compound, symmetry, functional, lowest optical phonon at the zone centre (negative if imaginary) [cm⁻¹]
tetragonal Zn2Ni4TiGe, P4/mmm, HSE, 71.63
rhombohedral ScAuO2, R-3m, SevenNet-l3i5 (machine-learned potential), 102.5